## CsBiHgCl6 [P312]
r²SCAN+rVV10 shifted to the HSE06 gap results
lowest photon energy with direct absorption coefficient α_dir ≥ 1 μm⁻¹: 4.37 eV
calculated excess of the optical onset over the energy gap: 0.26 eV
lowest photon energy with direct absorption coefficient α_dir ≥ 10 μm⁻¹: 5.24 eV
absorption coefficient at 589 nm from direct transitions: 0.00 per μm
theoretical maximum power conversion efficiency of a 0.5 μm thick solar cell from direct absorption: 0.0 %

## AuK3I2 [No. 71]
r²SCAN+rVV10 shifted to the HSE06 gap results
lowest photon energy with direct absorption coefficient α_dir ≥ 1 μm⁻¹: 3.99 eV
calculated excess of the optical onset over the energy gap: 0.03 eV
lowest photon energy with direct absorption coefficient α_dir ≥ 10 μm⁻¹: 3.99 eV
absorption coefficient at 589 nm from direct transitions: 0.00 per μm
theoretical maximum power conversion efficiency of a 0.5 μm thick solar cell from direct absorption: 0.0 %

## C4H12Cl3N4O2Rh [No. 2]
r²SCAN+rVV10 shifted to the HSE06 gap results
lowest photon energy with direct absorption coefficient α_dir ≥ 1 μm⁻¹: 4.31 eV
calculated excess of the optical onset over the energy gap: 0.11 eV
lowest photon energy with direct absorption coefficient α_dir ≥ 10 μm⁻¹: 5.42 eV
absorption coefficient at 589 nm from direct transitions: 0.00 per μm
theoretical maximum power conversion efficiency of a 0.5 μm thick solar cell from direct absorption: 0.0 %

## ThS2Br2 [No. 12]
r²SCAN+rVV10 shifted to the HSE06 gap results
lowest photon energy with direct absorption coefficient α_dir ≥ 1 μm⁻¹: 3.73 eV
calculated excess of the optical onset over the energy gap: 0.66 eV
lowest photon energy with direct absorption coefficient α_dir ≥ 10 μm⁻¹: 4.37 eV
absorption coefficient at 589 nm from direct transitions: 0.00 per μm
theoretical maximum power conversion efficiency of a 0.5 μm thick solar cell from direct absorption: 0.9 %

## alpha-AlBaF5
r²SCAN shifted to the HSE06 gap results
lowest photon energy with direct absorption coefficient α_dir ≥ 1 μm⁻¹: 10.17 eV
calculated excess of the optical onset over the energy gap: 0.16 eV
lowest photon energy with direct absorption coefficient α_dir ≥ 10 μm⁻¹: 10.92 eV
absorption coefficient at 589 nm from direct transitions: 0.00 per μm
theoretical maximum power conversion efficiency of a 0.5 μm thick solar cell from direct absorption: 0.0 %

## ScNiRbF6 [No. 74]
r²SCAN+U shifted to the HSE06 gap results
lowest photon energy with direct absorption coefficient α_dir ≥ 1 μm⁻¹: 6.60 eV
calculated excess of the optical onset over the energy gap: 0.49 eV
lowest photon energy with direct absorption coefficient α_dir ≥ 10 μm⁻¹: 8.67 eV
absorption coefficient at 589 nm from direct transitions: 0.00 per μm
theoretical maximum power conversion efficiency of a 0.5 μm thick solar cell from direct absorption: 0.0 %

## PtMgPr2O6 [No. 14]
r²SCAN shifted to the HSE06 gap results
remark: 4f levels left out
lowest photon energy with direct absorption coefficient α_dir ≥ 1 μm⁻¹: 4.17 eV
calculated excess of the optical onset over the energy gap: 0.28 eV
lowest photon energy with direct absorption coefficient α_dir ≥ 10 μm⁻¹: 4.48 eV
absorption coefficient at 589 nm from direct transitions: 0.00 per μm
theoretical maximum power conversion efficiency of a 0.5 μm thick solar cell from direct absorption: 0.0 %

## PuMnTlBr6 [No. 163]
r²SCAN+U+rVV10 shifted to the HSE06 gap results
lowest photon energy with direct absorption coefficient α_dir ≥ 1 μm⁻¹: 4.67 eV
calculated excess of the optical onset over the energy gap: 1.58 eV
lowest photon energy with direct absorption coefficient α_dir ≥ 10 μm⁻¹: 5.53 eV
absorption coefficient at 589 nm from direct transitions: 0.00 per μm
theoretical maximum power conversion efficiency of a 0.5 μm thick solar cell from direct absorption: 0.7 %

## Pb2Mn3H2P4O16 [No. 14]
r²SCAN+U shifted to the HSE06 gap results
lowest photon energy with direct absorption coefficient α_dir ≥ 1 μm⁻¹: 4.85 eV
calculated excess of the optical onset over the energy gap: 0.09 eV
lowest photon energy with direct absorption coefficient α_dir ≥ 10 μm⁻¹: 6.26 eV
absorption coefficient at 589 nm from direct transitions: 0.00 per μm
theoretical maximum power conversion efficiency of a 0.5 μm thick solar cell from direct absorption: 0.0 %

## C4H2N3O4Rb [No. 14]
r²SCAN+rVV10 shifted to the HSE06 gap results
lowest photon energy with direct absorption coefficient α_dir ≥ 1 μm⁻¹: 5.16 eV
calculated excess of the optical onset over the energy gap: 0.15 eV
lowest photon energy with direct absorption coefficient α_dir ≥ 10 μm⁻¹: 5.31 eV
absorption coefficient at 589 nm from direct transitions: 0.00 per μm
theoretical maximum power conversion efficiency of a 0.5 μm thick solar cell from direct absorption: 0.0 %

## ZrGa2Ba3O8 [No. 164]
r²SCAN shifted to the HSE06 gap results
lowest photon energy with direct absorption coefficient α_dir ≥ 1 μm⁻¹: 5.50 eV
calculated excess of the optical onset over the energy gap: 0.07 eV
lowest photon energy with direct absorption coefficient α_dir ≥ 10 μm⁻¹: 6.24 eV
absorption coefficient at 589 nm from direct transitions: 0.00 per μm
theoretical maximum power conversion efficiency of a 0.5 μm thick solar cell from direct absorption: 0.0 %

## GaRb3F6 [No. 14]
r²SCAN shifted to the HSE06 gap results
lowest photon energy with direct absorption coefficient α_dir ≥ 1 μm⁻¹: 8.65 eV
calculated excess of the optical onset over the energy gap: 0.41 eV
lowest photon energy with direct absorption coefficient α_dir ≥ 10 μm⁻¹: 9.17 eV
absorption coefficient at 589 nm from direct transitions: 0.00 per μm
theoretical maximum power conversion efficiency of a 0.5 μm thick solar cell from direct absorption: 0.0 %

## Ba3Bi2F12 [P1]
r²SCAN shifted to the HSE06 gap + SOC results
lowest photon energy with direct absorption coefficient α_dir ≥ 1 μm⁻¹: 5.76 eV
calculated excess of the optical onset over the energy gap: 0.02 eV
lowest photon energy with direct absorption coefficient α_dir ≥ 10 μm⁻¹: 5.86 eV
absorption coefficient at 589 nm from direct transitions: 0.00 per μm
theoretical maximum power conversion efficiency of a 0.5 μm thick solar cell from direct absorption: 0.0 %

## MgPtCm2O6 [No. 14]
r²SCAN shifted to the HSE06 gap results
lowest photon energy with direct absorption coefficient α_dir ≥ 1 μm⁻¹: 3.99 eV
calculated excess of the optical onset over the energy gap: 0.19 eV
lowest photon energy with direct absorption coefficient α_dir ≥ 10 μm⁻¹: 4.30 eV
absorption coefficient at 589 nm from direct transitions: 0.00 per μm
theoretical maximum power conversion efficiency of a 0.5 μm thick solar cell from direct absorption: 0.1 %

## KFr5H6 [No. 12]
r²SCAN+rVV10 shifted to the HSE06 gap results
lowest photon energy with direct absorption coefficient α_dir ≥ 1 μm⁻¹: 2.91 eV
calculated excess of the optical onset over the energy gap: 0.04 eV
lowest photon energy with direct absorption coefficient α_dir ≥ 10 μm⁻¹: 3.70 eV
absorption coefficient at 589 nm from direct transitions: 0.00 per μm
theoretical maximum power conversion efficiency of a 0.5 μm thick solar cell from direct absorption: 5.6 %

## NaCrS2O8 [No. 12]
r²SCAN+U shifted to the HSE06 gap results
lowest photon energy with direct absorption coefficient α_dir ≥ 1 μm⁻¹: 5.01 eV
calculated excess of the optical onset over the energy gap: 0.11 eV
lowest photon energy with direct absorption coefficient α_dir ≥ 10 μm⁻¹: 5.65 eV
absorption coefficient at 589 nm from direct transitions: 0.00 per μm
theoretical maximum power conversion efficiency of a 0.5 μm thick solar cell from direct absorption: 0.0 %

## VZrSi2O7 [No. 5]
r²SCAN+U shifted to the HSE06 gap results
lowest photon energy with direct absorption coefficient α_dir ≥ 1 μm⁻¹: 3.22 eV
calculated excess of the optical onset over the energy gap: 0.15 eV
lowest photon energy with direct absorption coefficient α_dir ≥ 10 μm⁻¹: 3.36 eV
absorption coefficient at 589 nm from direct transitions: 0.00 per μm
theoretical maximum power conversion efficiency of a 0.5 μm thick solar cell from direct absorption: 2.6 %

## Rb3Ba2UO6 [C2/m]
r²SCAN+U shifted to the HSE06 gap results
lowest photon energy with direct absorption coefficient α_dir ≥ 1 μm⁻¹: 3.81 eV
calculated excess of the optical onset over the energy gap: 0.57 eV
lowest photon energy with direct absorption coefficient α_dir ≥ 10 μm⁻¹: 5.31 eV
absorption coefficient at 589 nm from direct transitions: 0.00 per μm
theoretical maximum power conversion efficiency of a 0.5 μm thick solar cell from direct absorption: 0.5 %

## KFe(SO4)2·H2O [No. 11]
r²SCAN+U shifted to the HSE06 gap results
lowest photon energy with direct absorption coefficient α_dir ≥ 1 μm⁻¹: 3.70 eV
calculated excess of the optical onset over the energy gap: 0.04 eV
lowest photon energy with direct absorption coefficient α_dir ≥ 10 μm⁻¹: 3.99 eV
absorption coefficient at 589 nm from direct transitions: 0.00 per μm
theoretical maximum power conversion efficiency of a 0.5 μm thick solar cell from direct absorption: 0.6 %

## Cs2HgO2 [I4/mmm]
r²SCAN+rVV10 shifted to the HSE06 gap results
lowest photon energy with direct absorption coefficient α_dir ≥ 1 μm⁻¹: 3.77 eV
calculated excess of the optical onset over the energy gap: 0.33 eV
lowest photon energy with direct absorption coefficient α_dir ≥ 10 μm⁻¹: 4.09 eV
absorption coefficient at 589 nm from direct transitions: 0.00 per μm
theoretical maximum power conversion efficiency of a 0.5 μm thick solar cell from direct absorption: 0.3 %

## PtO2 [No. 64]
r²SCAN+rVV10 shifted to the HSE06 gap results
lowest photon energy with direct absorption coefficient α_dir ≥ 1 μm⁻¹: 3.65 eV
calculated excess of the optical onset over the energy gap: 0.55 eV
lowest photon energy with direct absorption coefficient α_dir ≥ 10 μm⁻¹: 3.85 eV
absorption coefficient at 589 nm from direct transitions: 0.00 per μm
theoretical maximum power conversion efficiency of a 0.5 μm thick solar cell from direct absorption: 0.8 %

## PaTl2I4Br2 [No. 12]
r²SCAN+rVV10 shifted to the HSE06 gap results
lowest photon energy with direct absorption coefficient α_dir ≥ 1 μm⁻¹: 4.06 eV
calculated excess of the optical onset over the energy gap: 1.15 eV
lowest photon energy with direct absorption coefficient α_dir ≥ 10 μm⁻¹: 5.17 eV
absorption coefficient at 589 nm from direct transitions: 0.00 per μm
theoretical maximum power conversion efficiency of a 0.5 μm thick solar cell from direct absorption: 0.9 %

## LaBaNaCl6 [No. 163]
r²SCAN+rVV10 shifted to the HSE06 gap results
lowest photon energy with direct absorption coefficient α_dir ≥ 1 μm⁻¹: 6.74 eV
calculated excess of the optical onset over the energy gap: 0.10 eV
lowest photon energy with direct absorption coefficient α_dir ≥ 10 μm⁻¹: 6.81 eV
absorption coefficient at 589 nm from direct transitions: 0.00 per μm
theoretical maximum power conversion efficiency of a 0.5 μm thick solar cell from direct absorption: 0.0 %

## Be2MgF6 [No. 15]
r²SCAN shifted to the HSE06 gap results
lowest photon energy with direct absorption coefficient α_dir ≥ 1 μm⁻¹: 10.59 eV
calculated excess of the optical onset over the energy gap: 0.26 eV
lowest photon energy with direct absorption coefficient α_dir ≥ 10 μm⁻¹: 11.18 eV
absorption coefficient at 589 nm from direct transitions: 0.00 per μm
theoretical maximum power conversion efficiency of a 0.5 μm thick solar cell from direct absorption: 0.0 %